We ran r2SCAN on Nb2Co3Ge in P63/mmc and found that its DOS near E_F (about ±0.4 eV) is 1.098 states/eV per atom.

When Na2SrSeS in P-3m1 (2 + 2 superlattice) is calculated with r2SCAN, the theoretical energy gap is 3.10 eV.

When MgMnMo2O8 in P2 (1 + 1 superlattice) is calculated with SCAN, the maximum local spin moment is 4.352 μ_B.

When Zr2TaSb in #123 is calculated with SCAN, the DOS near E_F (about ±0.4 eV) is 0.646 states/eV per atom.

When AgCu3Au3In in P-6m2 (3 + 3 superlattice) is calculated with PBEsol (remark: doubtful: the k-mesh, or the interpolation on it, may be too coarse), the DOS near E_F (about ±0.4 eV) is 0.278 states/eV per atom.

We ran MN15-L on ordered Mg0.5Cd0.5At2 in #82 ((1+1) SL) and found that its direction-averaged hole mass m_h (harmonic mean) is 0.680 m0.

When CaMgGeSiN4 in #1 ((2+2) SL) is calculated with optPBE-vdW, the direction-averaged hole mass m_h (harmonic mean) is 1.499 m0.

We ran PET-OMat-S (machine-learned potential) on CdInBiSe in #160 and found that its C44 is 12.85 GPa, its maximum zone-centre vibrational frequency of the computational cell is 169.2 cm⁻¹, its ν_VRH is 0.311, its longitudinal wave velocity of the polycrystalline aggregate is 2.969 km/s, its S-wave velocity of the polycrystalline material is 1.555 km/s and its Debye temperature Θ_D from the average sound velocity is 157.9 K.

We ran BEEF-vdW on PdPt2NiSiGe in #156 ((1+1) SL) and found that its DOS near E_F (about ±0.4 eV) is 0.330 states/eV per atom.

When La2FeIrPd2Sb4 in #11 ((2+2) SL) is calculated with mTASK, the theoretical energy gap is 0.00 eV.

When a sheet of Sb2S2Te (two layers, parallel, S over Sb) is calculated with PBEsol, the ionization potential (IP) is 5.75 eV.

When ordered ZrTaSe0.5S0.5Te3 in #156 ((1+1) SL) is calculated with LDA, the theoretical energy gap is 0.00 eV.